Simulation summary

r2SCAN+rVV10 run on amorphous Al2O3 with 7.2 OH per nm², inhibitor layer of methanesulfonic acid (bound by MeSO3H + OH* → CH3SO3* + H2O), 1.11 nm² cell (remark: this method missed its lab check on layers' densities and losses; one patch of a glass that a learned potential made; the slab has a lower form) finished: saturated surface coverage, with filling stopped when sites run out or the energy gain per further molecule is more than 1.0 eV below that of the first = 3.6 molecules per nm²
HSE06-D3(BJ)//r2SCAN+rVV10 run on β-Si3N4(0001) with 6.0 OH and 6.0 NH per nm², inhibitor layer of trimethoxy(propyl)silane (bound by Si(nPr)(OMe)3 + H* → SiC5H13O2* + CH4O), 1.50 nm² cell (remark: r2SCAN+rVV10 missed its lab check on layers' densities and losses; the slab has a lower form; this layer may not form) finished: saturated surface coverage, with filling stopped when sites run out or the energy gain per further molecule is more than 0.5 eV below that of the first = 2.0 molecules per nm²
rev-vdW-DF2//r2SCAN+rVV10 run on methylated amorphous SiO2 with 2.8 Si-CH3/nm² and 1.4 OH/nm² (model of SiOCH), inhibitor layer of acetylacetone (enol) (bound by Hacac + OH* → C5H7O2* + H2O), 1.45 nm² of surface per supercell (remark: r2SCAN+rVV10 missed its lab check on layers' densities and losses; another form might fill its gaps; one patch of a glass that a learned potential made; the slab may have a lower form; this layer may not form) finished: saturated surface coverage, with filling stopped when sites run out or the energy gain per further molecule is more than 0.8 eV below that of the first = 0.7 molecules per nm²
optB88-vdW//r2SCAN+rVV10 run on bare Ru(0001) slab, inhibitor layer of p-toluidine (bound by toluidine → C7H8N* + ½ H2), 1.57 nm² of surface per supercell (remark: r2SCAN+rVV10 missed its lab check on layers' densities and losses) finished: saturated surface coverage, with filling stopped when sites run out or the energy gain per further molecule is more than 2.0 eV below that of the first = 1.9 molecules per nm²
optB88-vdW//r2SCAN+rVV10 run on bare Cu(111) slab, inhibitor layer of butylphosphonic acid (bound by BuPO3H2 → PC4H10O3* + ½ H2), 1.48 nm² of surface per supercell (remark: r2SCAN+rVV10 missed its lab check on layers' densities and losses) finished: saturated surface coverage, with filling stopped when sites run out or the energy gain per further molecule is more than 1.0 eV below that of the first = 5.4 molecules per nm²
r2SCAN+rVV10 run on bare W(110) slab, inhibitor layer of imidazole (bound by imidazole → C3H3N2* + ½ H2), 1.48 nm² of surface per supercell (remark: this method missed its lab check on layers' densities and losses) finished: saturated surface coverage, with filling stopped when sites run out or the energy gain per further molecule is more than 2.0 eV below that of the first = 6.1 molecules per nm²
optB88-vdW//r2SCAN+rVV10 run on a-HfO2 with a surface OH coverage of 6.7 per nm², inhibitor layer of 2,2,6,6-tetramethyl-3,5-heptanedione (enol) (bound by Hthd + OH* → C11H19O2* + H2O), 1.19 nm² of surface per supercell (remark: r2SCAN+rVV10 missed its lab check on layers' densities and losses; one patch of a glass that a learned potential made) finished: saturated surface coverage, with filling stopped when sites run out or the energy gain per further molecule is more than 1.1 eV below that of the first = 1.7 molecules per nm²
optB88-vdW//r2SCAN+rVV10 run on bare Mo(110), inhibitor layer of 1,3-diisopropylimidazol-2-ylidene (bound by IiPr → C9H15N2* + ½ H2), 1.54 nm² cell (remark: r2SCAN+rVV10 missed its lab check on layers' densities and losses) finished: saturated surface coverage, with filling stopped when sites run out or the energy gain per further molecule is more than 2.0 eV below that of the first = 2.0 molecules per nm²
rev-vdW-DF2//r2SCAN+rVV10 run on bare (100) face of TiN, inhibitor layer of trimethoxy(propyl)silane (bound by Si(nPr)(OMe)3 → SiC5H13O2* + CH3O*), 1.78 nm² of surface per supercell (remark: r2SCAN+rVV10 missed its lab check on layers' densities and losses; its electronic state is in doubt) finished: saturated surface coverage, with filling stopped when sites run out or the energy gain per further molecule is more than 0.5 eV below that of the first = 1.7 molecules per nm²